Calculated properties

formula & symmetry & system & theory & remark & result \\
\hline
thermal ALD of Ir on Ir(211) from Ir(hfac)(CO)2, then O2 & - & doses: 10 Pa for 2 s then 100 Pa for 10 s, with 5 s purges, hfac: hexafluoroacetylacetonate & a mean-field microkinetic model on rev-vdW-DF2 (worse than guessing on published processes) & this model missed its lab check; every site acts as a step edge in the model; the precursor already loosens a ligand as it lands; the model has no sink for the precursor's carbon, so any that stays limits growth; crowding rests on a rough rule; by-products leave only because the model's crowding weakens their binding; self-limited growth; the outcome rests on a by-product's vapour pressure, which is very unsure & net growth per cycle (GPC) of Ir at 400 °C 0.16 atoms/nm² \\
amorphous phase of In-Ga-Zn-O with 3:2:1 cation stoichiometry & - & Zn atom (bonded to 4 O; 3.28 Å from the defect) at interstitial H (charge -1; as H on metal; nearest metals Zn at 1.8 Å, In at 1.8 Å, In at 2.7 Å, Zn at 3.3 Å and Zn at 3.3 Å) & HSE06 on r2SCAN geometries & such values missed their lab check; a learned potential made the glass; usually not the lowest form at this charge & QCC C_Q for Zn-67 -9.6 MHz \\
(101)-oriented alpha-cristobalite SiO$_{2}$ with 4.9 Q3 Si-OH surface sites per nm² & - & band of the N-C stretch of CH2 bonded to C and N (mixed with the N-C stretch of CH3 bonded to N; the higher in wavenumber of 2 such; one mode per cell) at the reacting site after the step O-H* + Hf(NEtMe)4 → O-Hf(NEtMe)3* + HNEtMe, 1.6 nm² surface cell & r2SCAN+rVV10 & such values missed their lab check in r2SCAN+rVV10; the product may have lower forms & harmonic frequency 1172 cm-1 \\
Ge(100)-2×1 saturated with one OH and one H per dimer (OH groups aligned on one side of the row) & - & band of the antisymmetric C-H stretch of CH3 bonded to N (the higher in wavenumber of 2 such; 3 modes per cell) at the reacting site after the step O-H* + Hf(NMe2)4 → O-Hf(NMe2)3* + HNMe2, 1.3 nm² surface cell & r2SCAN+rVV10 & not checked against measurements; the product may have lower forms & out-of-plane IR intensity per cell 5.0 km/mol \\
hydroxylated α-Al2O3(0001), with 15.3 bridging OH per nm² & - & reaction O-H* + O-Al(OH)2* → (O)2Al(OH)* + H2O (condensation; following O-H* + AlMe3 → O-AlMe2* + CH4 and then O-AlMe2* + H2O → O-AlMe(OH)* + CH4 and then O-AlMe(OH)* + H2O → O-Al(OH)2* + CH4; the grafted Al is bonded to one O and one OH of the surface), 1.37 nm² cell & r2SCAN+rVV10 & not checked against measurements & barrier height ΔE‡ 0.74 eV; backward activation energy from the adsorbed product complex 0.37 eV \\
platinum & Fm$\bar{3}$m & phosphorus interstitial defect (P$_{\mathrm{i}}$), lowest-energy site, P coordinated by 6 Pt, P from PH$_{3}$ with H$_{2}$ released & r²SCAN & not checked against measurements; run without spin, though r2SCAN would give the crystal moments & heat of solution without zero-point correction 0.52 eV; E$_{sol}$ (with ZPE) 0.36 eV \\
CHOH adsorbed on Rh(211) precovered with 1.7 (EtCp) per nm² & - & 1.78 nm² cell & r2SCAN+rVV10//rev-vdW-DF2 & the same calculation in rev-vdW-DF2 missed its lab check on clean surfaces; the slab's lower magnetic state isn't used & formation energy E$_{f}$ with respect to gaseous CH$_{4}$, H$_{2}$O and H$_{2}$ 0.74 eV \\
osmium & P6$_{3}$/mmc & N–vacancy complex, N adjacent to 3 Os, relative to the vacancy-free host and N$_{2}$ gas & PBEsol on rescaled r2SCAN geometries & not checked against measurements & heat of solution without zero-point correction 4.31 eV; ΔE$_{sol}$ (with r2SCAN ZPE correction) 4.33 eV \\
first transition state in the aqueous cleavage of the B-O bond of B(OH)2-OSi(OH)3 (a cluster model of borosilicate glass) by HF & - & 4 further explicit waters, etchant at 1 mol/L, associative path; at this point: B-F forms & B3LYP-D4/C-PCM & - & boron–oxygen separation along the bond to the leaving group 1.401 Å; imaginary frequency magnitude 273 cm-1; d(B–F) of the forming bond 1.945 Å; angle between the incoming and leaving groups at the reaction center 99 degrees \\
amorphous In2O3 & - & In atom (bonded to 6 O; to 5 O without the defect; 2.88 Å from the defect) at interstitial H (charge -1; as a hydroxyl; nearest metals In at 2.6 Å, In at 2.7 Å, In at 2.7 Å, In at 2.7 Å and In at 2.9 Å) & LAK on r2SCAN geometries & such values missed their lab check, which had only other elements; a learned potential made the glass; it may ionize in a larger cell; metals trap two of the electrons, and in HSE06 such forms are almost never as stable as charge +1 & C_Q(¹¹⁵In) -211 MHz \\
reaction ZrCpCl3* → Zr(cyclo[CCHCHCHCH])Cl3* + H* on Si-terminated ZrSi2(021) (axes c < a < b) & - & - & rev-vdW-DF2 & this method missed its lab check; the barrier may be too low, as DFT didn't follow the whole path & forward activation barrier from the adsorbed reactant 1.22 eV; transition-state energy referenced to the vapor-phase reactant -0.33 eV \\
amorphous ternary oxide containing indium and zinc in a mole ratio of 1 to 3 & - & O atom (bonded to 1 In and 3 Zn; 3.42 Å from the defect) at an O vacancy with one H 3.4 Å away (charge -1; as H on metal; the missing O was bonded to 4 Zn; the metals nearest to the vacant site are In at 1.8 Å, Zn at 1.9 Å, Zn at 1.9 Å, Zn at 2.7 Å and Zn at 3.1 Å) & LAK on r2SCAN geometries & such values missed their lab check; a learned potential made the glass; it may ionize in a larger cell; metals trap two of the electrons, and in HSE06 such forms are almost never as stable as charge +1 & nuclear quadrupole coupling constant C_Q of ¹⁷O -1.89 MHz \\
the reaction Mo((CH3)3CN)2(N(CH3)2)2* + H* → Mo((CH3)3CN)2(N(CH3)2)* + HN(CH3)2* on Si-terminated Mo5Si3(110) & - & - & r2SCAN+rVV10//rev-vdW-DF2 & this method puts whole depositions too far uphill & energy change of the surface reaction, each species adsorbed on its own -0.56 eV \\
aluminium nitride & - & germanium at the aluminum position adjacent to germanium at the aluminum position (Ge$_{\mathrm{Al}}$–Ge$_{\mathrm{Al}}$), most stable geometry for each charge state & r²SCAN & the pair may not be bound; not checked against measurements & lowest principal elastic dipole moment at charge +2 and E$_{F}$ = E$_{v}$ (positive sign: defect expands the lattice) -4.8 eV; intermediate principal value of the elastic dipole tensor (positive = expansive) for charge state +2, Fermi level at the VBM -4.7 eV; largest principal value of the elastic dipole tensor in charge state +2 with the Fermi level at the VBM (positive for lattice expansion) 15.4 eV \\
reaction SiH3N(CH3)2* → SiH2N(CH3)2* + H* on Si-terminated MnP-type RhSi(011) (axes b < a < c) precovered with 3.8 CH2CHCH2 per nm² & - & supercell area of 1.58 nm² & harmonic transition-state theory on r2SCAN+rVV10//rev-vdW-DF2 & the same calculation in rev-vdW-DF2 missed its lab check on clean surfaces' barriers; the layer has a lower arrangement that the search missed; the layer rearranges into a higher form than its reference, and a lower one may exist; any barrier to entering the layer is left out; may be too fast, as any rise to the separated fragments isn't counted & log10(s$_{r}$) at 300 °C, with s$_{r}$ the reactive sticking coefficient without blocking by the layer -0.1 \\
low-density amorphous structure of InGaZnO$_{4}$ at 5.24 grams per cubic centimetre & - & O atom (neighbours Zn at 1.95 Å (which has 4 O), Zn at 1.98 Å (4 O), In at 2.09 Å (5 O), In at 2.24 Å (6 O)), no defects, quench #6, broadening = 1 eV, energy calibrated to expt. ZnO peak & r2SCAN with half a core hole & such values missed their lab check; a learned potential made the glass & onset energy of the oxygen K-edge NEXAFS spectrum at the 0.25 Mb level 531.68 eV; O K-edge XAS centroid (528–548 eV) 538.79 eV; energy position of peak 1 of 3 in the O K-edge X-ray absorption near-edge structure 535.1 eV; absorption peak position E$_{peak}$ at the O K edge (peak 2 of 3) 536.7 eV; O K-edge photoabsorption peak location (no. 3 of 3) 538.1 eV \\